According to rev-vdW-DF2//r²SCAN+rVV10, the reaction HfCl4 → HfCl3* + Cl* at a full inhibitor layer of (dimethylamino)dimethyl(octyl)silane (bound by SiMe2(nOct)(NMe2) → SiC12H28N* + ½ H2; 1.3 per nm²) on bare (111) face of copper (simulation cell cross-section 1.48 nm²) (remark: not checked against measurements; the inhibitors move aside, over an unknown barrier; the top may be a constrained point on the way into the layer) has an E$_{TS}$ relative to the separated reactants of 0.35 eV and a transition-state energy difference between the inhibited and uninhibited surfaces (inhibited − uninhibited, each at its best site) of 0.98 eV.
At the r²SCAN level, a Ga atom (bonded to 5 O at 1.82 to 2.01 Å) in amorphous In-Ga-Zn oxide (In:Ga:Zn = 1:3:2) (defect-free, quenched sample 3) (remark: such values missed their lab check; a learned potential made the glass) shows a ⁷¹Ga NMR quadrupolar coupling parameter C_Q of -16.8 MHz and an electric field gradient asymmetry parameter of 0.48.
At the r²SCAN+rVV10//rev-vdW-DF2 level, CHNH* -> CNH* + H* on RhSi(011) with the MnP structure, Si-terminated, in the b < a < c setting (remark: not checked against measurements) shows a ΔE of reaction with adsorbates at infinite separation of 0.75 eV.
According to harmonic transition-state theory on optB88-vdW//rev-vdW-DF2, the elementary step *SiBr → *Br + *Si on the Si-terminated tetragonal WSi$_2$(112) surface (remark: the same calculation in rev-vdW-DF2 missed its lab check on barriers) has a log₁₀ of the forward rate constant k$_f$ (s⁻¹) at 200 °C of 10.3, a log₁₀ of the forward rate constant k$_f$ (s⁻¹) at 300 °C of 10.7, a log₁₀ of the forward rate constant k$_f$ (s⁻¹) at 400 °C of 10.9 and a log10(k$_{rev}$/s⁻¹) at 300 °C, per site at unit coverages of 5.7.
At the PBEsol on r²SCAN geometries level, an added Zn atom in a-CaMgSi$_2$O$_6$ (E$_F$ = (E$_{VBM}$ + E$_{CBM}$)/2) (remark: not checked against measurements; a learned potential made the glass) shows an equilibrium charge state of 2 e.
At the HSE06 on r²SCAN geometries level, a Zn atom (bonded to 4 O at 1.92 to 2.04 Å) in amorphous oxide with a metal composition of In:Ga:Zn = 1:2:1 (quenched structure 3, no defects) (remark: such values missed their lab check; a learned potential made the glass) shows a ⁶⁷Zn quadrupolar coupling constant C_Q of 16.1 MHz.
At the LC-ωPBE-D3(BJ)/SMD//B3LYP-D4 with no outer waters level, the aqueous conversion of [Ga(C2H8N2)(H2O)4]³⁺ (octahedral, singlet, ligand bound by 2 amine N) to [Ga(C2H9N2)(OH)(H2O)4]³⁺ (octahedral, singlet, ligand bound by 1 amine N, protonated at amine N) (balanced by liquid water; ligand, in any protonation state: ethylenediamine) (remark: not checked against measurements) shows a standard free energy change ΔG° at 25 °C of 14.1 kJ/mol.
At the LDA on r²SCAN+rVV10 geometries level, a slab model of the antipolar orthorhombic Pbca ZrO$_2$ (100) surface (free-standing, 12 cation layers) (pristine surface, indexed using lattice parameters 10.1, 5.3 and 5.1 Å) (remark: not checked against measurements) shows an E$_{surf}$ (mean of both faces) of 1.94 J m-2, an energy with respect to the bulk monoclinic (P21/c) phase of 296.9 meV per cation, a bulk energy of the parent phase with respect to monoclinic P21/c bulk of 26.4 meV per cation and an absolute vacuum-level difference between the two surfaces of 0.01 eV.
At the GGA-PBEsol level, hcp cesium (r2SCAN-optimized geometry) shows an a-axis ρ₀λ figure of merit in the constant-mean-free-path approximation of 32.9 ×10⁻¹⁶ Ω m², a product of bulk resistivity and electron mean free path for current along c, with constant mean free path of 32.1 ×10⁻¹⁶ Ω m² and a ρ$_{0λ}$ from the directionally averaged conductivity in the constant-mean-free-path approximation of 32.6 ×10⁻¹⁶ Ω m².
According to r²SCAN, the Ni-Ti-In compound Ni$_2$TiIn [Fm$\bar{3}$m] (r2SCAN-optimized geometry) (remark: the lattice has imaginary phonons at 295 K in one or more functionals) has a ⟨v$_F$⟩ of 3.26 ×10⁵ m/s.
According to transition-state theory on optB88-vdW//r²SCAN+rVV10 (no better than guessing on published processes), the initial uptake of (cyclopentadienyl)tris(dimethylamido)hafnium after the inhibitor bis(dimethylamino)dimethylsilane (100 Pa; a full layer wherever it stays) on bare W(110) vs. a-SiO$_2$ (4.1 OH/nm²) (p$_{precursor}$ = 10 Pa) (remark: r2SCAN+rVV10 missed its lab check on sticking probabilities; first steps on ideal surfaces, not a film's selectivity; one patch of a glass that a learned potential made; the slab has a lower form; this approach missed its lab check on selectivity; uptake on SiO2 is rough; uptake on W(110) is rough) has a log10[uptake rate on W(110) / uptake rate on SiO$_2$] at 150 °C of -11.4, a log10[uptake rate on W(110) / uptake rate on SiO$_2$] at 250 °C of -9.5 and a log10[uptake rate on W(110) / uptake rate on SiO$_2$] at 350 °C of -8.2.
At the r²SCAN with HSE06 band edges level, the B$_{i}$ defect in anatase (titanium dioxide) (chemical potentials referenced to the elemental phases) (remark: a lower state may be missing; not checked against measurements) shows a defect formation enthalpy with the Fermi energy at midgap of -4.90 eV and a most stable charge state with the Fermi level at midgap of 3 e.
According to r²SCAN with a full core hole, the O atom (of those within 4 Å) whose 1s level changes most at an O vacancy (charge 0) in amorphous oxide with a metal composition of In:Ga:Zn = 5:1:3 (remark: such values missed their lab check; a learned potential made the glass; some sites may ionize in a larger cell; some sites aren't minima in HSE06) has a centre of gravity of the oxygen K-edge X-ray absorption from 528 to 548 eV, with 1 eV broadening and the energy scale set by the measured ZnO peak, largest of 15 site values of 538.86 eV, an O K-edge centroid scatter (1σ, 15 sites) of 0.27 eV, a chemical shift of the O K-edge NEXAFS onset from the same atom's defect-free value, mean across 15 sites of -0.33 eV, an edge-onset shift ΔE in the O K-edge absorption spectrum versus the same atom in the defect-free host, lowest of 15 sites of -1.09 eV, a shift in the O K-edge onset energy relative to the same atom in the defect-free structure, highest value among 15 sites of 0.17 eV and a 1σ width of the distribution of O K-edge absorption onset shifts over 15 sites of 0.31 eV.
According to rev-vdW-DF2//r²SCAN+rVV10, the etch step (*N)2(*NH)SiBr + HF(g) + H2O(g) → (*N)2SiBrF···*NH2 + H2O(g) (HF adding across the Si-N back bond (to *NH), with H2O as the proton's relay) on (0001)-oriented β-Si$_3$N$_4$ covered by NH$_2$ and NH species at respective areal densities of 6.0 and 6.0 per nm² (supercell cross-section 1.50 nm²) (remark: not checked against measurements; other bonds change too; the product isn't quite the equation's) has an energy of the separated products relative to the separated reactants of -1.14 eV, a reaction energy ΔE$_r$ (free reactants to adsorbed products, desorption excluded) of -1.67 eV and an energy required to desorb the volatile reaction product of 0.53 eV.
At the scalar-relativistic LDA level, an isolated Si⁰–Cd⁰ atom pair (lowest-energy state found, with respect to the isolated atoms) (remark: not checked against measurements) shows an interaction energy at a separation of 0.2 Å of 11853.1 eV, an interaction energy at a separation of 0.25 Å of 7283.9 eV, an interaction energy at a separation of 0.3 Å of 4827.9 eV, an interaction energy at a separation of 0.35 Å of 3360.7 eV, an interaction energy at a separation of 0.4 Å of 2367.6 eV and an interaction energy at a separation of 0.45 Å of 1696.5 eV.
According to rev-vdW-DF2, the reaction SiH3OC(CH3)(CHC(CH3)(O))* → SiH2OC(CH3)(CHC(CH3)(O))* + H* on Co/Si-terminated CoSi(100) (remark: this method missed its lab check; a lower, chelated state may have been missed; it probably has a faster way to split) has an activation energy (E$_a$) relative to the adsorbed reactant state of 0.18 eV.
According to HSE06-D3(BJ)//r²SCAN+rVV10, the reaction Ga* + 3 F* + 3 Hhfac(g) → Ga(hfac)3(g) + 3 HF(g) at the added Ga atom (originally bonded to 6 F) on GaF$_3$(01$\bar{1}$2) + 1 GaF$_3$ unit (2.01 nm^2 surface supercell) (remark: r2SCAN+rVV10 missed its lab check on which materials etch) has an overall reaction energy per atom removed of 1.06 eV.
According to PBEsol at r²SCAN's lattice, the (H$_{i}$ + N$_{i}$) complex in 4H-silicon carbide (polytype 4H, total charge Q = +1, local symmetry Cs) has a bond length r(H–C) in the defect centre of 1.112 Å and a bond length r(N–C) in the defect centre of 1.355 Å.
At the PBE0-D3(BJ)/SMD//B3LYP-D4 level, the aqueous cleavage of the Ge-O bond of Ge(GeH3)3-OH (a cluster model of germanium) by HF with H3O⁺ (microsolvated by 3 additional H2O, c(preassociated etchant) = 1 mol/L, associative path) (remark: this method missed its lab check) shows an activation free energy at 25 °C (largest rise from the reactants or any earlier minimum) of 20.3 kJ/mol and a log₁₀(k$_{TST}$/s⁻¹) per bond (25 °C, [preassociated etchant] = 1 M) of 9.2.
According to r²SCAN+rVV10 with PBEsol's Born charges and ε∞, oxygen-deficient Sr-doped rutile TiO$_2$ (1 Ti-site Sr and 1 O vacancy in 16 f.u.) (Cm symmetry, lowest in energy of the configurations tested, zero-stress cell, axes as in ideal rutile (a ≤ b), single domain at constant strain and 0 K) (remark: this method missed its lab check; the rutile cell is partly reconstructed; the rutile cell can't hold a distortion that may lower it; the cell is polar, so this may be a frozen ferroelectric's response; undoped rutile TiO2 comes out much too soft) has an average static dielectric constant of 126, a static dielectric constant ε$_0$ in the a direction of 92.1, a b-axis static k value of 92.1 and a static dielectric tensor component ε$_{cc}$ of 195.
At the PBEsol ΔSCF on HSE06 geometries level, an O atom (bonded to 1 Si at 1.69 Å, 1 Zr at 2.20 Å and 1 Hf at 2.48 Å; 2.0 Å from the defect's centre; 0.1 Å into the amorphous SiO2 from the interface) at an O vacancy (charge +2; 1.8 Å into the orthorhombic Hf0.5Zr0.5O2 from the interface) in a stack of orthorhombic Hf0.5Zr0.5O2(100) on amorphous SiO2 (remark: atoms' shifts narrowly missed their lab check; one small model of the interface; the alloy is an ordered stand-in; includes this model's interface dipole) shows a core-level O 1s binding-energy shift (relative to the mean line inside the orthorhombic Hf0.5Zr0.5O2 without the defect) of 0.89 eV, an initial-state part of the O 1s shift (relative to the mean line inside the orthorhombic Hf0.5Zr0.5O2 without the defect) of 0.48 eV and an O 1s ΔBE, final-state part (ref. mean line inside defect-free o-Hf$_{0.5}$Zr$_{0.5}$O$_2$) of 0.41 eV.
At the r²SCAN-D4//ωB97X-D3(BJ) level, the electron-induced heterolysis InCl$_2$(OH) → InCl$_2$⁺ + OH⁻ in the gas phase (remark: not checked against measurements) shows a thermochemical threshold E$_{th}$(0 K) of 9.95 eV.
At the transition-state theory on ωB97M-V level, the gas-phase reaction PH2Br → PH + HBr (remark: not checked against measurements; the products need a change of spin) shows a log10 k∞ (s⁻¹) at 200 °C of -18.1, a log10 k∞ (s⁻¹) at 300 °C of -12.4 and a log10 k∞ (s⁻¹) at 400 °C of -8.4.
At the RPBE//rev-vdW-DF2 level, the reaction CCHCHC* → CHCHC* + C* on Si-terminated C49-TiSi2(021) (axes a < c < b) shows an activation energy (E$_a$) relative to the adsorbed reactant state of 1.39 eV.